{"formula": "gaseous Cu(OH)(dmap)⁺", "case": "triplet, cation of: (1-dimethylamino-2-propoxo)(hydroxo)copper", "xc": "B2GP-PLYP-D3(BJ)//ωB97X-D3(BJ)", "remark": "the singlet is spin-contaminated, so the true gap is probably about twice this; a ground state's spin is unsure; the ion is at best metastable", "singlet–triplet electronic energy gap (E_S − E_T) [eV]": 0.05}
{"formula": "gaseous WCl3⁺", "case": "triplet, cation of: tungsten trichloride", "xc": "ωB97M-V//ωB97X-D3(BJ)", "remark": "the singlet is spin-contaminated, so the true gap may differ much; a ground state's spin is unsure", "singlet–triplet electronic energy gap (E_S − E_T) [eV]": 0.00}
{"formula": "gaseous MoCp(OMe)2⁻", "case": "triplet, anion of: (cyclopentadienyl)dimethoxomolybdenum", "xc": "B2GP-PLYP-D3(BJ)//ωB97X-D3(BJ)", "singlet–triplet electronic energy gap (E_S − E_T) [eV]": 0.05}
{"formula": "gaseous RhI2⁻", "case": "triplet, anion of: rhodium diiodide", "xc": "B2GP-PLYP-D3(BJ)//ωB97X-D3(BJ)", "remark": "the singlet is spin-contaminated, so the true gap is probably about twice this", "singlet–triplet electronic energy gap (E_S − E_T) [eV]": 0.45}
{"formula": "gaseous RhO3⁻", "case": "triplet, anion of: rhodium trioxide", "xc": "r²SCAN-D4//ωB97X-D3(BJ)", "remark": "the singlet is spin-contaminated, so the true gap is probably about twice this", "singlet–triplet electronic energy gap (E_S − E_T) [eV]": 0.33}
{"formula": "gaseous MoO(OMe)⁻", "case": "triplet, anion of: methoxooxomolybdenum", "xc": "r²SCAN-D4//ωB97X-D3(BJ)", "remark": "the singlet is spin-contaminated, so the true gap is probably about twice this", "singlet–triplet electronic energy gap (E_S − E_T) [eV]": 0.11}
{"formula": "gaseous WS2", "case": "name: tungsten disulfide", "xc": "B2GP-PLYP-D3(BJ)//ωB97X-D3(BJ)", "remark": "the singlet is spin-contaminated, so the true gap may differ much; a ground state's spin is unsure", "singlet–triplet electronic energy gap (E_S − E_T) [eV]": 0.04}
{"formula": "gaseous NiF⁺", "case": "triplet, cation of: nickel monofluoride", "xc": "ωB97M-V//ωB97X-D3(BJ)", "remark": "the singlet is spin-contaminated, so the true gap is probably about twice this", "singlet–triplet electronic energy gap (E_S − E_T) [eV]": 0.58}
{"formula": "gaseous TiF(OH)", "case": "name: fluoro(hydroxo)titanium", "xc": "B2GP-PLYP-D3(BJ)//ωB97X-D3(BJ)", "remark": "the singlet is spin-contaminated, so the true gap is probably about twice this", "singlet–triplet electronic energy gap (E_S − E_T) [eV]": 0.39}
{"formula": "gaseous TaCl2⁻", "case": "triplet, anion of: tantalum dichloride", "xc": "ωB97M-V//ωB97X-D3(BJ)", "remark": "the singlet is spin-contaminated, so the true gap is probably about twice this; a ground state's spin is unsure", "singlet–triplet electronic energy gap (E_S − E_T) [eV]": 0.32}
{"formula": "gaseous MoCl5⁻", "case": "triplet, anion of: molybdenum pentachloride", "xc": "B2GP-PLYP-D3(BJ)//ωB97X-D3(BJ)", "remark": "the singlet is spin-contaminated, so the true gap is probably about twice this", "singlet–triplet electronic energy gap (E_S − E_T) [eV]": 0.37}
{"formula": "gaseous RhCp(PMe3)", "case": "name: (cyclopentadienyl)(trimethylphosphine)rhodium", "xc": "B2GP-PLYP-D3(BJ)//ωB97X-D3(BJ)", "remark": "the singlet is spin-contaminated, so the true gap may differ much; a ground state's spin is unsure", "singlet–triplet electronic energy gap (E_S − E_T) [eV]": 0.04}
{"formula": "gaseous NiMe⁻", "case": "triplet, anion of: methylnickel", "xc": "r²SCAN-D4//ωB97X-D3(BJ)", "remark": "the singlet is spin-contaminated, so the true gap is probably about twice this; a ground state's spin is unsure", "singlet–triplet electronic energy gap (E_S − E_T) [eV]": 0.12}
{"formula": "gaseous VH4⁺", "case": "triplet, rearranged, cation of: vanadium tetrahydride", "xc": "ωB97M-V//ωB97X-D3(BJ)", "remark": "the singlet is spin-contaminated, so the true gap may differ much", "singlet–triplet electronic energy gap (E_S − E_T) [eV]": 0.45}
{"formula": "gaseous MoOBr⁻", "case": "triplet, anion of: bromooxomolybdenum", "xc": "PBE0-D3(BJ)//ωB97X-D3(BJ)", "remark": "the singlet is spin-contaminated, so the true gap is probably about twice this; a ground state's spin is unsure", "singlet–triplet electronic energy gap (E_S − E_T) [eV]": 0.29}
{"formula": "gaseous TiCpCl2⁻", "case": "triplet, anion of: dichloro(cyclopentadienyl)titanium", "xc": "PBE0-D3(BJ)//ωB97X-D3(BJ)", "remark": "the singlet is spin-contaminated, so the true gap is probably about twice this", "singlet–triplet electronic energy gap (E_S − E_T) [eV]": 0.30}
{"formula": "gaseous FeI(CO)3⁻", "case": "triplet, anion of: tricarbonyliodoiron", "xc": "PBE0-D3(BJ)//ωB97X-D3(BJ)", "remark": "the singlet is spin-contaminated, so the true gap is probably about twice this; a ground state's spin is unsure", "singlet–triplet electronic energy gap (E_S − E_T) [eV]": 0.50}
{"formula": "gaseous Ti(SH)3⁻", "case": "triplet, anion of: tris(sulfanyl)titanium", "xc": "ωB97M-V//ωB97X-D3(BJ)", "remark": "the singlet is spin-contaminated, so the true gap is probably about twice this", "singlet–triplet electronic energy gap (E_S − E_T) [eV]": 0.29}
{"formula": "gaseous RhClBr⁻", "case": "triplet, anion of: bromochlororhodium", "xc": "r²SCAN-D4//ωB97X-D3(BJ)", "remark": "the singlet is spin-contaminated, so the true gap is probably about twice this", "singlet–triplet electronic energy gap (E_S − E_T) [eV]": 0.52}
{"formula": "gaseous WOBr⁺", "case": "triplet, cation of: bromooxotungsten", "xc": "r²SCAN-D4//ωB97X-D3(BJ)", "remark": "the singlet is spin-contaminated, so the true gap is probably about twice this", "singlet–triplet electronic energy gap (E_S − E_T) [eV]": 0.22}
{"formula": "gaseous Ru(NH2)2", "case": "name: diamidoruthenium", "xc": "r²SCAN-D4//ωB97X-D3(BJ)", "remark": "the singlet is spin-contaminated, so the true gap is probably about twice this; a ground state's spin is unsure", "singlet–triplet electronic energy gap (E_S − E_T) [eV]": 0.28}
{"formula": "gaseous ZrCl(OEt)", "case": "name: chloro(ethoxo)zirconium", "xc": "r²SCAN-D4//ωB97X-D3(BJ)", "remark": "the singlet is spin-contaminated, so the true gap may differ much; a ground state's spin is unsure", "singlet–triplet electronic energy gap (E_S − E_T) [eV]": 0.12}
{"formula": "gaseous MoCl2Br2", "case": "name: dibromodichloromolybdenum", "xc": "PBE0-D3(BJ)//ωB97X-D3(BJ)", "remark": "the singlet is spin-contaminated, so the true gap is probably about twice this", "singlet–triplet electronic energy gap (E_S − E_T) [eV]": 0.35}
{"formula": "gaseous ZrF(NH2)", "case": "name: amidofluorozirconium", "xc": "r²SCAN-D4//ωB97X-D3(BJ)", "remark": "the singlet is spin-contaminated, so the true gap may differ much; a ground state's spin is unsure", "singlet–triplet electronic energy gap (E_S − E_T) [eV]": 0.10}
{"formula": "gaseous Ga(NH3)⁻", "case": "triplet, in loosely held pieces, anion of: amminegallium", "xc": "r²SCAN-D4//ωB97X-D3(BJ)", "remark": "the singlet is spin-contaminated, so the true gap is probably about twice this", "singlet–triplet electronic energy gap (E_S − E_T) [eV]": 0.11}
{"formula": "gaseous MoBr2(CO)4", "case": "name: dibromotetracarbonylmolybdenum", "xc": "ωB97M-V//ωB97X-D3(BJ)", "remark": "the singlet is spin-contaminated, so the true gap is probably about twice this", "singlet–triplet electronic energy gap (E_S − E_T) [eV]": 0.24}
{"formula": "gaseous IrF6⁻", "case": "triplet, anion of: iridium hexafluoride", "xc": "PBE0-D3(BJ)//ωB97X-D3(BJ)", "remark": "the singlet is spin-contaminated, so the true gap is probably about twice this", "singlet–triplet electronic energy gap (E_S − E_T) [eV]": 0.30}